DFT results

| Crystal | Symmetry | System | Theory | Remark | Mass-weighted displacement ΔQ between the charge states (-2/-3) [amu^½ Å] | Largest displacement of an atom between the charge states (-2/-3) [Å] |
|---|---|---|---|---|---|---|
| HfO2 | Pca21 | Ta on Hf's site, net spin 1 μB at charge -2 and 0 μB at charge -3, in a metastable form at charge -3 | DD-r2SCAN | one charge is never the lowest (negative U) | 9.05 | 0.52 |